Formula; Case; Functional; Remark; Core-level Al 2p3/2 binding-energy shift (relative to the substrate's own line) [eV]
amorphous Al2O3 bearing 7.2 fluorine atoms per square nanometer; "surface Al atom (bonded to F and 3 O; 1.6 Å below the adsorbate-free surface's top heavy atom) beside intact adsorbed AlEt3, coverage 0.90 per nm²"; HSE06 ΔSCF on r²SCAN+rVV10 geometries; "its lab check passed, but had no case like this; one small patch, and a learned potential made the glass; the surface is metastable, as it has a lower form; partly dissociated, with a bond stretched by over 18%; a bond of the surface opens"; -0.06